DFT results

HSE06 on r2SCAN geometries predicts that a Ga atom (bonded to 4 O at 1.83 to 1.87 Å) in InGaZnO4 quenched into the amorphous state at 3 K ps⁻¹ (non-defective cell, melt-quench realization 2) (remark: such values missed their lab check; a learned potential made the glass) has a nuclear quadrupole coupling constant C_Q of ⁷¹Ga of 10.1 MHz.